| formula | symmetry | system | method | remark | result |
|---|---|---|---|---|---|
| yttrium aluminum silicide YAl2Si2 | P-3m1, No. 164 | - | r2SCAN | - | inverse absorption coefficient α⁻¹ at 30.4 nm from time-dependent density functional theory 34.2 nm; inverse absorption coefficient α⁻¹ at 58.4 nm from time-dependent density functional theory 161.7 nm; TD-DFT reflectivity R at λ = 30.4 nm 0.66 %; TD-DFT reflectivity R at λ = 58.4 nm 2 %; attenuation length at λ = 30.4 nm normalized to its value at λ = 58.4 nm 0.212 |
| (0001)-oriented ilmenite BiNaO3 surface | R-3, No. 148 | - | r2SCAN | - | ionization potential 6.05 eV |
| YScSiO5 | C2/c | - | r2SCAN | - | shear elastic modulus 71 GPa; elastic modulus 179 GPa |
| SmZn2 | Imma | - | r²SCAN with the coupling to phonons | - | electronic specific heat coefficient γ calculated with r2SCAN 9.34 mJ/(mol K²) |
| anti-K2NiF4-type Bi2Ca4O | - | - | strained cells' stresses (r²SCAN) | - | longitudinal modulus CL as entered in AMSET 95 GPa |
| La2Pd2Al | C2/c | (11-1) surface | r2SCAN | - | surface energy 1.08 J m⁻² |
| Hg-In compound Hg8In | C2/m, No. 12 | (001) surface | r²SCAN+rVV10 | - | work function 4.34 eV |
| La-Ga compound LaGa2 | P6/mmm, No. 191 | wavelength: 555, thickness: 200 | PBEsol, for the best-conducting or the mean polarisation | above a zero of ε1 at 0.73 eV that is too damped to count | lowest plasmon energy for the most conductive or the average polarisation 12.61 eV |
| AsScTe | Pnma, No. 62 | - | r2SCAN | - | B0 73 GPa |
| sodium hafnium zirconium nitride NaHf2ZrN4 | R3m, No. 160 | - | r²SCAN with spin-orbit coupling | - | average band spin splitting at the Fermi energy calculated with r2SCAN 5 meV |
| niobium vanadium carbide Nb2VC2 | C2/c, No. 15 | spin-orbit: if heavy | r2SCAN | - | line resistivity at 8 nm linewidth and 300 K (square cross-section, r2SCAN with any spin-orbit coupling correction) 43.2 micro-ohm cm |
| praseodymium niobium nitride Pr3Nb2N6 | I4/mmm, No. 139 | - | r2SCAN | - | shear elastic modulus 84.2 GPa; elastic modulus 217 GPa |